SrPdPtAs2 (P2_1/c); r2SCAN+rVV10; total magnetic moment per atom 0.0 μB per atom
(110) LaPd3Se4 surface (Pm-3n); r2SCAN meta-GGA; surface formation energy 0.7 J m⁻²
Zr3Re2Ga (P-3m1); r2SCAN, with independent particles; extinction coefficient k of the film at 365 nm 3.63; film RI at 365 nm 3.58
In2ZrSe3 (P2_1/m); HSE06 hybrid DFT; calculated bandgap 0.4 eV
GdZnGa (P63/mmc), (10-13) surface; r2SCAN meta-GGA; work function 3.4 eV
Na2MnCl4 (Pbam); r2SCAN meta-GGA; G 14 GPa; Young's modulus 36 GPa
In11S16 (P-4m2); r2SCAN meta-GGA; variation of reflectance R with polarisation at 633 nm 0 points; avg. imaginary dielectric constant from band-to-band transitions (800–2500 nm) 1.3; mean absorption cross section per unit volume of a small sphere in water at wavelengths from 700 to 1350 nm 1.11 μm² per μm³; mean absorption cross section per unit volume of a small sphere in water at wavelengths from 400 to 700 nm 1.3 μm² per μm³
ZnGaPS (R3m), temperature: 300; derived from AMSET without the carriers' screening of phonons (r2SCAN's bands fitted to HSE06's, with spin-orbit coupling), and from the phonons' Boltzmann equation (r2SCAN+rVV10); peak n-type ZT at 600 K with the lattice thermal conductivity scaled from 300 K 0.086
CdSn3Nb2O9 (Cm); G0W0 with spin-orbit coupling; calculated bandgap 3.5 eV
Hf3Ge (P4_2/n); r2SCAN meta-GGA; volumetric mass density 12.47 g/cc; E_compound − E_competing phases 19 meV per atom; energy of cohesion 6.26 eV per atom; N(EF) 0.76 per eV per atom
Ti4Mn3Rh (Pmmm); r2SCAN meta-GGA; average volume per atom 14 Å3/atom
Ni5Ge (Cmme); r2SCAN meta-GGA; incompressibility 211 GPa